Computed values

crystal, symmetry, system, functional, remark, result
MgCdTe₂, I4̄2d, "(1 1 0) surface, 9.1 Å film", r2SCAN meta-GGA, doubtful: it includes the strain energy of another functional's geometry, surface energy 0.32 J/m2
CaSeS, Cc, -, DFT-LDA, -, lattice constant a 8.826 Å; lattice constant b 4.352 Å; lattice constant c 7.980 Å
TaNbC₂, R3̄m, -, r2SCAN+rVV10, -, density of states within about 0.4 eV of the Fermi level 0.326 states/eV per atom
LiAg₂Ga, Fm3̄m, "(1 1 0) surface, 6.8 Å film", DFT (PBE), doubtful, density of states within about 0.2 eV of the Fermi level 0.386 states/eV per atom
ZrMo2, I41/amd, under -0.8% of biaxial strain in the (001) plane, DFT (PBEsol), -, density of states within about 0.4 eV of the Fermi level 0.624 states/eV per atom
ScAlO3, R32, -, HSE06 hybrid DFT, -, calculated widest gap near the Fermi level 6.374 eV; calculated gap between filled and empty levels 6.374 eV
α-cristobalite silicon(IV) oxide, P4₁2₁2, "Ga_Si defect, 1 in 8", r2SCAN meta-GGA, doubtful: it includes the strain energy of another functional's geometry, substitution energy 6.20 eV
Ta2NbRu3, P4/mmm, "neutral Ta-on-Nb antisite, 24-atom cell, from the pure elements", DFT (PBEsol), -, defect formation energy -0.09 eV
1T-HfSe2, P-3m1, "sheet, 4 layers", PBE+D3(BJ), -, mean distance to the nearest neighbour 2.672 Å; height between the outermost atoms 21.42 Å; mean spacing of the layers 6.082 Å
PbB₂SiO₆, R3̄, "In_Pb defect, 1 in 4", DFT (PBE), -, lattice constant a 4.733 Å; lattice constant c 16.35 Å; mean distance from the doped site to its 6 nearest neighbours 2.540 Å; change in volume per atom -1.306 %
1T-SnSSe, -, "isolated sheet, 3 layers", PBE+D3(BJ), doubtful, electron affinity 5.02 eV
AlGa₂N₃, Imm2, "(1 0 0) surface, 7.9 Å film", DFT (PBEsol), -, surface energy 2.12 J/m2